Simulation summary

Within PBE, Hf2PtCu (space group P4/mmm) is found to have a formation energy of -0.56 eV per atom.

Within r2SCAN, YSc2Al3N6 (space group C2/m) (+2% biaxial strain in (001), no Poisson relaxation) is found to have an electron effective mass of 0.40 electron masses.

In4TeSe2S (space group R3m) was studied in MACE-MPA-0+D3(BJ) (machine-learned potential), where its volume equals 30.4 Å³ per atom.

Within r2SCAN, AlGaN2 (space group P4/mmm) (+0.5% [110] uniaxial strain) (remark: without LO-TO splitting) is found to have a highest zone-center phonon of 676 cm⁻¹.

InGaMgO4 (space group R3m) (+2.4% shear strain between [1-100] and [0001]) was studied in r2SCAN, where its calculated band gap equals 2.95 eV.

SnSi4Ge5 (space group Cm) was studied in SevenNet-0 (machine-learned potential), where its volume equals 23.1 Å³ per atom.

WC-type MoN (space group P-6m2) was studied in r2SCAN, where its density equals 9.026 g/cm³, its mean distance to the nearest neighbour equals 2.182 Å, its lattice constant a equals 2.865 Å, its lattice constant c equals 2.846 Å and its shortest distance from Mo to another atom equals 2.182 Å. As measured, MoN (P-6m2) has a = 2.86, c = 2.8 Å (Bh (WC type)). As measured, MoN (hexagonal) has a density of 9.2 g/cm³ (298 K).

CdZnS2 (space group P3m1) (biaxially strained by +2.4% in the (0001) plane) was studied in HSE06, where its calculated band gap equals 2.43 eV.

La2ScTa (space group Pmm2) was studied in MACE-MPA-0 (machine-learned potential), where its shear modulus (Hill average) equals 14.05 GPa, its Young's modulus (Hill average) equals 38.05 GPa, its Poisson's ratio (Hill average) equals 0.354, its longitudinal speed of sound in a polycrystal equals 2.806 km/s, its transverse speed of sound in a polycrystal equals 1.334 km/s and its elastic Debye temperature equals 149.9 K.

SnGe2 (space group P3m1) was studied in MACE-MPA-0 (machine-learned potential), where its volume equals 27.0 Å³ per atom.

HfVCN (space group R3m) was studied in PBE, where its density of states within about 0.2 eV of the Fermi level equals 0.462 states/eV per atom and its mean Fermi velocity equals 3.919 10⁵ m/s.

GeSi4C5 (space group Cm) was studied in LDA, where its calculated smallest direct gap equals 1.984 eV.

Within PBE0@PBE, Janus SnSSe is found to have a calculated smallest direct gap of 2.623 eV.

Within SevenNet-l3i5 (machine-learned potential), LiCu3Al4O8 (space group C2) is found to have a lowest optical phonon at the zone centre (negative if imaginary) of 59.45 cm⁻¹.

CrZn3As2Cl2 (space group Cmm2) (+6.75% shear strain between [010] and [001]) was studied in r2SCAN+rVV10, where its magnetic moment equals 0.50 μB per atom.

CsCl-type NiAl was studied in PBEsol (remark: without LO-TO splitting), where its highest zone-center phonon equals 303 cm⁻¹.